DFT results

rev-vdW-DF2 predicts that the band of the Si-O stretch of O bonded to Hf and Si (mixed with the Hf-O stretch of O bonded to Hf and Si; one mode per cell) at the reacting site after the step O-HfI3* + H → O-HfI2* + HI (earlier: HfI4 binds at O-H and loses I as HI) on α-cristobalite SiO2(101) surface with 4.9 single silanol groups per nm² (cell area 1.6 nm²) (remark: not checked against measurements; the product may have lower forms) has an infrared intensity (per cell, field normal to the surface) of 310 km/mol. PBEsol gives the band of the bend of OH bonded to Al and In (the lower in wavenumber of 2 such; one mode per cell) at the reacting site before the step O-H* + O-AlCl2* → (O)2AlCl* + HCl (earlier: AlCl3 monomer binds at O-H and loses Cl as HCl) on amorphous InGaZnO4 with a surface OH density of 6.9 nm⁻² (cell area 1.2 nm²) (remark: not checked against measurements; one small patch, and a learned potential made the glass; other bonds also changed, which the equation doesn't show) an infrared intensity (per cell, field normal to the surface) of 52 km/mol. PBEsol predicts that the band of the O-H stretch of weakly hydrogen-bonded OH bonded to three In (one mode per cell) at the reacting site after the step O-H* + HfCl4 → O-HfCl3* + HCl on hydroxylated bixbyite-type In2O3(111) (3.4 bridging OH nm⁻²) (cell area 1.8 nm²) (remark: not checked against measurements; the product may have lower forms) has an infrared intensity (per cell, field normal to the surface) of 150 km/mol. PBEsol gives the band of the umbrella of CH3 bonded to Pt (the lower in wavenumber of 2 such; 2 modes per cell) at the reacting site after the step Pt(MeCp)Me3 → C9H15Pt* + H* (Pt(MeCp)Me3 dissociates at a C-H bond of the ring's methyl) on clean Ir(111) (cell area 1.0 nm²) (remark: not checked against measurements; the product may have lower forms) an infrared intensity (per cell, field normal to the surface) of 0.1 km/mol. r2SCAN+rVV10 predicts that the band of the antisymmetric C-H stretch of CH3 bonded to N (the 3rd highest in wavenumber of 3 such; 2 modes per cell) at the reacting site after the step SiMe2(NMe2)2 → SiMe2(NMe2)* + NMe2* on bare monoclinic HfO2(-111) (1.3 nm² cell) (remark: not checked against measurements; the product may have lower forms) has an infrared intensity (per cell, field normal to the surface) of 21 km/mol. PBEsol predicts that the band of the wag of NH2 bonded to Ga (mixed with the Ga-N stretch of NH2 bonded to Ga; the lower in wavenumber of 2 such; one mode per cell) at the reacting site after the step N-H* + HfCl4 → N-HfCl3* + HCl on (10-10) face of GaN whose topmost Ga atoms each carry one NH2 and whose topmost N atoms each carry one H (cell area 1.0 nm²) (remark: not checked against measurements; the product may have lower forms; less sure, as it couples to atoms that were held; rough, from few k-points) has an infrared intensity (per cell, summed over both in-plane directions) of 80 km/mol. rev-vdW-DF2 gives the band of the bend of CH bonded to two C (the 6th highest in wavenumber of 9 such; one mode per cell) at the reacting site after the step N-H* + SiPh(OMe)3 → N-SiPh(OMe)2* + MeOH on β-Si3N4(0001) with 6.0 NH2/nm² and 6.0 NH/nm² (cell area 1.5 nm²) (remark: not checked against measurements; the product may have lower forms) an infrared intensity (per cell, field normal to the surface) of 0.1 km/mol. r2SCAN+rVV10 predicts that the band of the C-H stretch of CH3 bonded to two Ru (the lower in wavenumber of 2 such; one mode per cell) at the reacting site after the step AlMe3 → AlMe2* + Me* on clean Ru(0001) (cell area 1.0 nm²) (remark: not checked against measurements; the product may have lower forms) has an infrared intensity (per cell, field normal to the surface) of 0.3 km/mol. rev-vdW-DF2 predicts that the band of the C-C stretch of CH3 bonded to C (2 modes per cell) at the reacting site after the step ZnEt2 → ZnEt* + Et* on clean Rh(111) (cell area 1.0 nm²) (remark: not checked against measurements; the product may have lower forms) has an infrared intensity (per cell, field normal to the surface) of 6.8 km/mol. r2SCAN+rVV10 predicts that the band of the symmetric C-H stretch of CH3 bonded to C (2 modes per cell) at the reacting site after the step Ru(dmbd)(CO)3 → Ru(dmbd)(CO)2* + CO* (dmbd = 2,3-dimethylbutadiene) on clean Al(111) (cell area 1.1 nm²) (remark: not checked against measurements; the product may have lower forms) has an infrared intensity (per cell, field normal to the surface) of 6.8 km/mol. r2SCAN+rVV10 predicts that the band of the scissor of PH2 bonded to Si (one mode per cell) at the reacting site after the step PH3(g) → PH2* + H* (at the two atoms of one dimer (bare Si and bare Si)) on bare Si(001) slab with the (2×1) reconstruction (cell area 2.4 nm²) (remark: not checked against measurements; the product may have lower forms) has an infrared intensity (per cell, field normal to the surface) of 2.1 km/mol. PBEsol predicts that the band of the symmetric Ge-H stretch of GeH3 bonded to Ge (2 modes per cell) at the reacting site after the step Ge2H6(g) → GeH3* + GeH3* (at the two atoms of one dimer (bare Ge and bare Ge)) on H/Ge(001)-(2×1) (fully covered apart from the reacting sites) (cell area 2.6 nm²) (remark: not checked against measurements; the product may have lower forms) has an infrared intensity (per cell, field normal to the surface) of 48 km/mol.